DFT results

| Crystal | Case | Functional | Remark | Isotropic ¹⁷O hyperfine coupling a [MHz] | Axial ¹⁷O hyperfine coupling b (A∥ = a + 2b) [MHz] | Quadrupole coupling eQVzz/h of ¹⁷O [MHz] | Net spin on the atom (in its Voronoi cell) [electrons] |
|---|---|---|---|---|---|---|---|
| ferroelectric orthorhombic hafnium oxide | aluminum incorporated on the hafnium sublattice next to nitrogen incorporated on the oxygen sublattice, charge -1, spin 1/2, on the O site with 3 Hf at a mean 2.10 Å, about C1 symmetry, nucleus: O with 3 Hf at 2.02 to 2.16 Å, 2.69 Å from the atom with the most spin | PBEsol on HSE06 geometries | the electron may be partly the host's own | -12.5 | -8.98 | 1.44 | 0.056 |